| Compound | Symmetry | Case | Functional | Remark | Result |
|---|---|---|---|---|---|
| Pb3HfF10 | Pmmm | - | GGA-PBE | doubtful | hole eff. mass (directional harmonic avg.) 1.918 m_0 |
| InAlNAs | No. 160 | - | WC | - | density of states within about 0.2 eV of the Fermi energy 0.097 states/eV per atom |
| K2LiSbCl6 | No. 225 | - | GGA-PBEsol | - | calculated minimum direct band gap 3.295 eV |
| Ti2Nb2VN5 | No. 107 | biaxially strained by -2% in the (100) plane | BLYP | - | density of states within about 0.2 eV of the Fermi energy 0.568 states/eV per atom; average in-plane stress (tensile positive) -9.241 GPa |